Calculated properties

Crystal  Symmetry  System  Method  Remark  Result
H-terminated Si(110) (one H per top Si atom) with 3.2 HF per nm² adsorbed  -  lateral cell area of 1.25 nm²  r²SCAN+rVV10  a rebuilt layer, which a real surface needn't reach; from a provisional projection  pre-modification mean ICOHP of the Si-Si back bonds that survive, at surface Si that becomes bonded to 1 added H -5.54 eV; mean ICOHP of the intact Si–Si back bonds after modification, for surface Si bonded to 1 added H -5.58 eV
gas-phase DEA reaction e⁻ + RuI → Ru + I⁻  -  -  r²SCAN-D4//ωB97X-D3(BJ)  not checked against measurements; an atom's spin-orbit lowering may be too small  thermochemical onset at 0 K -0.35 eV
clean (111) facet of Cu  -  pentakis(dimethylamido)tantalum adsorbed on a full inhibitor layer of acetylacetone (enol) (bound by Hacac → C5H7O2* + ½ H2; 2.7 per nm²), less one molecule per cell,, supercell area 1.48 nm², p_gas = 10 Pa  transition-state theory on rev-vdW-DF2//r²SCAN+rVV10  not checked against measurements; with estimated vibrations  log10 of the equilibrium site occupancy (fraction of sites) by the intact molecule at 250 °C, neglecting reactions -8.9
clean (0001) facet of Ru  -  reaction HfCp(NMe2)3 → Hf(C5H5)(NMe2)2* + NMe2* (HfCp(NMe2)3 = (cyclopentadienyl)tris(dimethylamido)hafnium) at a full inhibitor layer of diethyl sulfide (bound by Et2S → C2H5S* + C2H5*; 2.5 per nm²), lateral cell area: 1.57 nm²  rev-vdW-DF2//r²SCAN+rVV10  not checked against measurements; from a constrained structure, not a true saddle; the inhibitors move aside, over an unknown barrier  transition-state energy relative to the separated reactants 1.73 eV; ETS − EIS, with the adsorbed state as initial state (IS) 2.50 eV; shift of the transition-state energy by the inhibitor, inhibited less uninhibited surface, each at its best site 3.50 eV
a-Al₂O₃ with a surface OH coverage of 7.2 per nm²  -  reaction OH* + phenol → OPh* + H2O, lateral cell area: 1.11 nm²  r²SCAN+rVV10  one patch of a glass that a learned potential made; the slab has a lower form  dTS(H–O) of the bond formed in the reaction 1.18 Å; dTS(Al–O) of the bond formed in the reaction 2.13 Å; dTS(O–H) of the bond cleaved in the reaction 1.24 Å; dTS(Al–O) of the bond cleaved in the reaction 1.85 Å; minimum possible magnitude of the transition state's imaginary frequency 712 1/cm; ZPE correction to the transition-state energy, relative to the separated reactants -0.05 eV
scission of surface-bound CH₂NH into surface-bound CH₂ and NH on Co(0001)  -  -  harmonic transition-state theory on r²SCAN+rVV10//rev-vdW-DF2  the same calculation in rev-vdW-DF2 missed its lab check on barriers  log10 of the forward rate coefficient in s⁻¹ at 200 °C 4.6; log10 of the forward rate coefficient in s⁻¹ at 300 °C 6.1; log10 of the forward rate coefficient in s⁻¹ at 400 °C 7.2; base-10 logarithm of the per-site reverse rate constant in s⁻¹ at 300 °C and unit coverages 4.0; log10 of the reaction probability per incident gas molecule at 300 °C 0.0
otherwise H-covered Si(001)-2×1  -  reaction SiH2CH3* + H* → SiH2* + CH4(g) (elimination from an adsorbed fragment; the group's CH3 leaves with the other site's H) at the two atoms of one dimer (Ge-SiH2CH3 and Ge-H), 2.36 nm² cell  ωB97M-V//r²SCAN+rVV10 with a CCSD(T) cluster correction  not checked against measurements; the path's product lies well above the lowest  Ea,rev (from adsorbed products) 0.97 eV
solid C9H27B3N6 (SMILES CN(C)B1N(C)B(N(C)C)N(C)B(N(C)C)N1C)  -  molecular crystal, SG P1̄, 2 f.u./primitive cell  r²SCAN+rVV10//rev-vdW-DF2  the same calculation in rev-vdW-DF2 missed its lab check on differences between like compounds  static energy of sublimation ΔE_sub, phonons and molecular vibrations excluded 124.8 kJ/mol; approximate solid-to-gas enthalpy change at 298 K (static energy change − 2RT) 119.8 kJ/mol
bond scission in CH₂CH* to give CH₂* and CH* on NiSi(010) with a mixed Ni–Si termination (axis convention b < a < c)  -  -  rev-vdW-DF2  not checked against measurements  reaction energy relative to isolated adsorbed species, without coadsorbate interactions -0.25 eV
TiAl₃  I4/mmm  Pt substitutional on Ti (Pt_Ti), chemical potentials bounded by the elemental phases or spontaneous vacancy formation, competing compounds not considered  optB86b-vdW on r²SCAN geometries  not checked against measurements  solution energy of Pt under Ti-rich conditions, relative to bulk Pt 0.15 eV; solution energy of Pt under Al-rich conditions, relative to bulk Pt -1.46 eV
amorphous InGaZnO4  -  O atom (bonded to 1 In and 3 Zn; 2.73 Å from the defect) at interstitial H (charge +1; as a hydroxyl; nearest metals Zn at 2.4 Å, Zn at 2.5 Å, Zn at 2.6 Å, In at 2.7 Å and Zn at 2.9 Å)  r2SCAN meta-GGA  not checked against measurements; a learned potential made the glass; includes a lasting rearrangement of the glass; without the cell's charged background, about 0.2 eV higher per unit of positive charge; with the core hole its sign may differ  initial-state O 1s core-level shift (CLS) from the mean O binding energy in the defect-free film -0.03 eV; O 1s BE shift (initial state only, same atom, defective minus pristine) -0.14 eV
wurtzite Al₀.₆₇Sc₀.₃₃N(0001) film sandwiched between Al-terminated RuAl(001) electrodes under short-circuit conditions  -  single-domain ordered alloy film of 8 cation planes, less abundant cation in zigzag chains, atomically sharp contacts to CsCl-type RuAl strained to the film  PBEsol with a finer k-mesh on r²SCAN+rVV10 geometries  the same calculation in r2SCAN+rVV10 missed its lab check; the electrode is strained by up to 5.5%; includes any change in the interface's bonding  change in electron Schottky barrier height on polarization reversal (P away from minus toward the electrode) -0.06 eV
α-cristobalite SiO2(101) with 4.9 Si-CH3 per nm²  -  F atom (bonded to Si of the surface) of reacted NF3 (split into CH3F2N (with CH3 from the slab, with no bond to the surface) and F (on Si)), coverage 0.61 per nm²  HSE06 ΔSCF on r²SCAN+rVV10 geometries  not checked against measurements; other products may be lower  F 1s core-electron binding energy shift (ΔCEBE) relative to F bound to N in an isolated NF₃ molecule -3.34 eV
process GaClI(g) + e⁻ → GaCl(g) + I⁺(g) + 2e⁻  -  -  r²SCAN-D4//ωB97X-D3(BJ)  not checked against measurements  thermochemical onset at 0 K 11.51 eV
amorphous In-Zn oxide (In:Zn = 1:3)  -  O atom (neighbours Zn at 1.99 Å (which has 4 O), Zn at 2.06 Å (5 O), In at 2.12 Å (5 O), In at 2.18 Å (4 O); 3.13 Å from the defect) at an O vacancy (charge +1; the missing O was bonded to 1 In and 3 Zn; nearest metals In at 1.9 Å, Zn at 2.2 Å, Zn at 2.5 Å, Zn at 2.5 Å and In at 3.3 Å)  HSE06 on r²SCAN geometries  not checked against measurements; a learned potential made the glass; it may ionize in a larger cell; this form is never the stable one in HSE06  ¹⁷O isotropic hfcc -91.0 MHz; principal ¹⁷O hyperfine coupling constant of smallest magnitude -81.0 MHz; principal value of A(¹⁷O) with the second-largest magnitude -81.0 MHz; largest-magnitude ¹⁷O A-tensor principal component -109 MHz
formation of [WO₂F₄]²⁻ from [WO₂F₃(OH)]²⁻ and HF in aqueous solution with release of H₂O  -  -  ωB97M-V/SMD//B3LYP-D4 with 12 explicit outer waters plus a DLPNO-CCSD(T) correction found without them  not checked against measurements, and ωB97M-V/SMD's mean absolute error on binding constants is 1.8 log units  logarithm of the equilibrium constant (log_10 K) at 25 °C 5.3